Simulation summary

[DFT-PBEsol] ordered SrZr0.5Hf0.5O3 in No. 124: volume per atom = 13.6 Å³ per atom
[DFT-PBE] NbMoN2 in No. 164: volume per atom = 10.5 Å³ per atom
[DFT-PBE] InAlO3 in No. 12: volume per atom = 11.3 Å³ per atom
[DFT-PBEsol] AgCuO in No. 63, -1.5% biaxial strain in the (100) plane: volume per atom = 13.0 Å³ per atom